Calculated properties

| formula | space group | system | theory | remark | result |
|---|---|---|---|---|---|
| rutile TiO2 | P42/mnm | F on O's site, charge +1 | r²SCAN | such values missed their lab check | O 1s binding energy shift relative to defect-free bulk in the initial-state approximation (single atom 2.5 Å from the defect centre) -0.05 eV; O 1s binding-energy shift from the defect-free crystal in the initial-state approximation (average of 4 atoms 2.7 Å from the defect center) -0.01 eV; O 1s binding-energy shift from the defect-free crystal in the initial-state approximation (average of 4 atoms 2.8 Å from the defect center) 0.00 eV; O 1s binding-energy shift from the defect-free crystal in the initial-state approximation (average of 2 atoms 2.9 Å from the defect center) 0.01 eV; O 1s binding-energy shift from the defect-free crystal in the initial-state approximation (average of 2 atoms 3.3 Å from the defect center) -0.08 eV; O 1s binding-energy shift from the defect-free crystal in the initial-state approximation (average of 2 atoms 3.9 Å from the defect center) 0.23 eV |
| α-quartz SiO2 | P3221 | O-site P (PO), charge -1 | r²SCAN | such values missed their lab check | initial-state chemical shift of the oxygen 1s binding energy, referenced to the perfect host, for the atom with the 3rd highest value among 3 distinct kinds located 3.0 Å from the centre of the defect -1.28 eV; initial-state ΔEB(O 1s) w.r.t. perfect crystal (one atom at r = 3.0 Å from defect center, 2nd highest value of 3 site types at this r) -1.15 eV; initial-state O 1s core-level binding-energy shift relative to the perfect crystal (single atom 3.0 Å from the defect center, highest value among 3 inequivalent sites at that distance) -0.88 eV; initial-state chemical shift of the oxygen 1s binding energy, referenced to the perfect host, for the atom with the 3rd highest value among 3 distinct kinds located 3.1 Å from the centre of the defect -1.23 eV; initial-state ΔEB(O 1s) w.r.t. perfect crystal (one atom at r = 3.1 Å from defect center, 2nd highest value of 3 site types at this r) -0.98 eV; initial-state O 1s core-level binding energy shift relative to pristine bulk, averaged over 2 atoms at 3.1 Å from the defect center (highest value among 3 inequivalent site types at that distance) -0.81 eV |
| beta-Ga2O3 | - | O–H complex (O_{i}–H_{i}), charge -1 | r²SCAN | such values missed their lab check | O 1s binding energy shift relative to defect-free bulk in the initial-state approximation (single atom 0.5 Å from the defect centre) -1.42 eV; O 1s binding energy shift relative to defect-free bulk in the initial-state approximation (single atom 1.8 Å from the defect centre) -0.04 eV; mean O 1s BE shift vs. defect-free bulk in the initial-state approximation (2 atoms 2.5 Å from the defect centre, lower-valued of 2 groups at this distance) -1.19 eV; average initial-state O 1s core-level shift (CLS, binding-energy scale) from pristine bulk for 2 atoms in the shell 2.5 Å from the defect center, higher in value of the shell's 2 environments -0.49 eV; O 1s binding energy shift relative to defect-free bulk in the initial-state approximation (single atom 2.8 Å from the defect centre) -0.99 eV; O 1s binding energy shift relative to defect-free bulk in the initial-state approximation (single atom 2.9 Å from the defect centre) -0.08 eV |
| ZrHfO4 | Pc | vacant Hf site (VHf), polar orthorhombic phase, Hf and Zr in alternate (001) planes, charge -2 | r²SCAN | such values missed their lab check | O 1s binding energy shift relative to defect-free bulk in the initial-state approximation (single atom 1.7 Å from the defect centre) 1.01 eV; O 1s binding energy shift relative to defect-free bulk in the initial-state approximation (single atom 2.1 Å from the defect centre) 1.78 eV; O 1s binding energy shift relative to defect-free bulk in the initial-state approximation (single atom 2.3 Å from the defect centre) -1.04 eV; O 1s binding-energy shift from the defect-free crystal in the initial-state approximation (average of 2 atoms 2.4 Å from the defect center) -0.92 eV; O 1s binding-energy shift from the defect-free crystal in the initial-state approximation (average of 2 atoms 2.5 Å from the defect center) -0.86 eV; O 1s binding energy shift relative to defect-free bulk in the initial-state approximation (single atom 3.3 Å from the defect centre) -0.18 eV |
| sapphire (Al2O3) | - | Al self-interstitial (Al_{i}), charge -1 | r²SCAN | such values missed their lab check | O 1s binding energy shift relative to defect-free bulk in the initial-state approximation (single atom 3.2 Å from the defect centre) -0.67 eV; O 1s binding energy shift relative to defect-free bulk in the initial-state approximation (single atom 3.3 Å from the defect centre) -0.78 eV |
| ZnGaInO4 | P2/m | H–Mg complex (H_{i}–Mg_{Zn}), Ga and Zn ordered in rows, charge +1 | r²SCAN | such values missed their lab check | O 1s binding energy shift relative to defect-free bulk in the initial-state approximation (single atom 1.1 Å from the defect centre) 1.63 eV; O 1s binding energy shift relative to defect-free bulk in the initial-state approximation (single atom 1.8 Å from the defect centre) 0.11 eV; O 1s binding energy shift relative to defect-free bulk in the initial-state approximation (single atom 2.6 Å from the defect centre) 0.07 eV; O 1s binding energy shift relative to defect-free bulk in the initial-state approximation (single atom 2.7 Å from the defect centre) 0.08 eV; O 1s binding energy shift relative to defect-free bulk in the initial-state approximation (single atom 2.8 Å from the defect centre) 0.68 eV; O 1s binding energy shift relative to defect-free bulk in the initial-state approximation (single atom 2.9 Å from the defect centre) 0.34 eV |
| bixbyite In2O3 | Ia-3 | F–Sn complex (F_{i}–Sn_{In}), charge 0, on the In site with 6 O at 2.18 Å | r²SCAN | such values missed their lab check | O 1s binding energy shift relative to defect-free bulk in the initial-state approximation (single atom 3.4 Å from the defect centre) 0.33 eV; O 1s binding energy shift relative to defect-free bulk in the initial-state approximation (single atom 3.7 Å from the defect centre) -0.49 eV; O 1s binding energy shift relative to defect-free bulk in the initial-state approximation (single atom 4.0 Å from the defect centre) -0.53 eV; O 1s binding energy shift relative to defect-free bulk in the initial-state approximation (single atom 4.1 Å from the defect centre) 0.46 eV |
| m-HfO2 | - | Hf-site Pb (PbHf), charge -2 | r²SCAN | such values missed their lab check | O 1s binding energy shift relative to defect-free bulk in the initial-state approximation (single atom 4.6 Å from the defect centre) -0.67 eV |
| alpha-quartz GeO2 | - | vacant Ge site (VGe), charge 0 | r²SCAN | such values missed their lab check | initial-state chemical shift of the oxygen 1s binding energy, referenced to the perfect host, for the atom with the 3rd highest value among 3 distinct kinds located 3.3 Å from the centre of the defect -0.38 eV; initial-state ΔEB(O 1s) w.r.t. perfect crystal (one atom at r = 3.3 Å from defect center, 2nd highest value of 3 site types at this r) -0.26 eV; initial-state O 1s core-level binding-energy shift relative to the perfect crystal (single atom 3.3 Å from the defect center, highest value among 3 inequivalent sites at that distance) 0.07 eV; O 1s binding-energy shift from the defect-free crystal in the initial-state approximation (average of 2 atoms 3.4 Å from the defect center) -0.09 eV; Ge 2p binding energy shift relative to defect-free bulk in the initial-state approximation (single atom 3.4 Å from the defect centre) 0.12 eV; O 1s binding energy shift relative to defect-free bulk in the initial-state approximation (single atom 3.5 Å from the defect centre) 0.02 eV |
| rutile SnO2 | P42/mnm | Re on Sn's site, charge +3 | r²SCAN | such values missed their lab check | mean O 1s BE shift vs. defect-free bulk in the initial-state approximation (2 atoms 1.9 Å from the defect centre, lower-valued of 2 groups at this distance) 2.05 eV; average initial-state O 1s core-level shift (CLS, binding-energy scale) from pristine bulk for 4 atoms in the shell 1.9 Å from the defect center, higher in value of the shell's 2 environments 2.39 eV; O 1s binding-energy shift from the defect-free crystal in the initial-state approximation (average of 4 atoms 3.6 Å from the defect center) 0.95 eV; O 1s binding-energy shift from the defect-free crystal in the initial-state approximation (average of 3 atoms 3.7 Å from the defect center) 1.23 eV |
| Cu2O | Pn-3m | vacancy of Cu next to interstitial H, charge 0 | r²SCAN | such values missed their lab check | O 1s binding energy shift relative to defect-free bulk in the initial-state approximation (single atom 1.2 Å from the defect centre) 0.46 eV; O 1s binding energy shift relative to defect-free bulk in the initial-state approximation (single atom 1.4 Å from the defect centre) -0.62 eV; O 1s binding energy shift relative to defect-free bulk in the initial-state approximation (single atom 3.5 Å from the defect centre) 0.01 eV |
| monoclinic ZrO2 | P21/c | O-site S (SO), charge 0, on the O site with 3 Zr at 2.05 to 2.16 Å | r²SCAN | such values missed their lab check | initial-state O 1s core-level binding energy shift relative to the pristine crystal for an atom 3.0 Å from the defect center (higher value of 2 inequivalent site types at that distance) 0.03 eV; O 1s binding energy shift relative to defect-free bulk in the initial-state approximation (single atom 3.1 Å from the defect centre) 0.12 eV; O 1s binding energy shift relative to defect-free bulk in the initial-state approximation (single atom 3.3 Å from the defect centre) 0.05 eV; O 1s binding energy shift relative to defect-free bulk in the initial-state approximation (single atom 3.9 Å from the defect centre) 0.15 eV; O 1s binding energy shift relative to defect-free bulk in the initial-state approximation (single atom 4.0 Å from the defect centre) 0.14 eV; O 1s binding energy shift relative to defect-free bulk in the initial-state approximation (single atom 4.3 Å from the defect centre) 0.24 eV |
| sinoite (Si2N2O) | - | Si-site Ge (GeSi), charge 0 | r²SCAN | such values missed their lab check | O 1s binding energy shift relative to defect-free bulk in the initial-state approximation (single atom 3.3 Å from the defect centre) 0.04 eV; N 1s binding energy shift relative to defect-free bulk in the initial-state approximation (single atom 3.5 Å from the defect centre) 0.05 eV; N 1s binding energy shift relative to defect-free bulk in the initial-state approximation (single atom 4.4 Å from the defect centre) -0.07 eV |
| tetragonal TiSrO3 | - | Ti-site Y (YTi), charge -1 | r²SCAN | such values missed their lab check | O 1s binding-energy shift from the defect-free crystal in the initial-state approximation (average of 6 atoms 2.1 Å from the defect center) -0.22 eV |
| ZnO | - | Sn–N complex (SnZn–NO), charge +1 | r²SCAN | such values missed their lab check | O 1s binding energy shift relative to defect-free bulk in the initial-state approximation (single atom 2.5 Å from the defect centre) 1.27 eV; O 1s binding-energy shift from the defect-free crystal in the initial-state approximation (average of 2 atoms 2.6 Å from the defect center) 1.30 eV; O 1s binding energy shift relative to defect-free bulk in the initial-state approximation (single atom 3.0 Å from the defect centre) 0.48 eV; O 1s binding-energy shift from the defect-free crystal in the initial-state approximation (average of 3 atoms 3.4 Å from the defect center) 0.32 eV; O 1s binding-energy shift from the defect-free crystal in the initial-state approximation (average of 2 atoms 3.8 Å from the defect center) 0.24 eV; O 1s binding-energy shift from the defect-free crystal in the initial-state approximation (average of 2 atoms 4.0 Å from the defect center) 0.23 eV |